1. 1,3-dimethylimidazol-2-ylidene adsorbed on amorphous SiO2 with 4.1 Si-CH3 per nm², coverage 0.69 per nm², intact: ωB97M-V//r2SCAN+rVV10 (remark: not checked against measurements; one small patch, and a learned potential made the glass) adsorption energy (negative if bound) -1.04 eV